First-principles data

Within r2SCAN+rVV10, Ba2NBr (R-3m, #166) is found to have a B0 of 45 GPa.

Within DFT-r2SCAN, W15Pd3In2 (P4/mmm) is found to have a B0 of 246 GPa.

Within DFT-r2SCAN, NaCl-type LuSe is found to have a B0 of 93 GPa.

the Mg-Au-Zn compound MgAu2Zn (Fm-3m, #225) was studied in DFT-PBE, where its B0 equals 98 GPa.

the Tc-Ru compound Tc3Ru (P63/mmc, #194) was studied in DFT-r2SCAN, where its B0 equals 325 GPa.

rhombohedral Laves phase Gd2Rh3Ga was studied in DFT-r2SCAN, where its B0 equals 138 GPa.

the europium iridium phosphide EuIr3P (P4/nmm, #129) was studied in DFT-r2SCAN, where its B0 equals 203 GPa.

the Y-Pt-In compound YPt2In (P63/mmc, #194) was studied in DFT-PBE, where its B0 equals 122 GPa.

calcite-type CrBO3 was studied in r2SCAN+rVV10, where its B0 equals 220 GPa.

Within DFT-PBE, the La-Ni-Zn compound La4Ni3Zn5 (Pm, #6) is found to have a B0 of 63 GPa.

Within DFT-r2SCAN, NdTl (Pm-3m) is found to have a B0 of 58 GPa.

Within DFT-PBE, TaCoB (P-62m) is found to have a B0 of 277 GPa.

the calcium europium sulfide CaEuS2 (P4/mmm, #123) was studied in DFT-r2SCAN, where its B0 equals 57 GPa.

the titanium molybdenum boride TiMoB2 (Pmc21, #26) was studied in DFT-r2SCAN, where its B0 equals 275 GPa.

Zr8O3 (I4/mmm) was studied in DFT-r2SCAN, where its B0 equals 145 GPa.

Within r2SCAN+rVV10, the lead thorium oxide Pb2ThO4 (P4/nmm, #129) is found to have a B0 of 53 GPa.